{"compound": "bixbyite In2O3", "space_group": "Ia-3", "system": "interstitial O next to interstitial O, charge +1, spin 1/2, about C1 symmetry, nucleus: In with 6 O at 2.13 to 2.24 Å, 4.89 Å from the atom with the most spin", "method": "HSE06", "indium-115 quadrupole coupling constant eQV_zz/h [MHz]": -82.3, "asymmetry parameter η": 0.80, "spin-up minus spin-down electron count in the atom's Voronoi cell [electrons]": 0.000}
{"compound": "breakup of the free negative ion GeH2(OH)⁻ into GeH(OH) and H⁻ fragments", "method": "ωB97M-V//ωB97X-D3(BJ)", "remark": "not checked against measurements", "0 K dissociation energy [eV]": 2.68}